hexagonal Ti₂MoFe₆ (P6̄2m); r²SCAN; mass density 7.36 g/cm^3; energy relative to competing phases 71 meV/atom; cohesive energy 4.85 eV/atom; N(EF) 0.65 per eV per atom
orthorhombic ErScO₃ (Pnma), (121) slab; r²SCAN; surface energy per unit area 1.44 J/m2